Sr₄Cu₂Fe₃O₈Se₂ (space group I4/mmm) / r²SCAN / field gradient Vzz (Cu) 1.39 ×10²¹ V/m² / field gradient's asymmetry (Cu) 0.00 / quadrupole coupling size (Cu) 7.39 MHz / highest NQR line (Cu) 3.69 MHz / field gradient Vzz (Se) -2.46 ×10²¹ V/m² / field gradient's asymmetry (Se) 0.01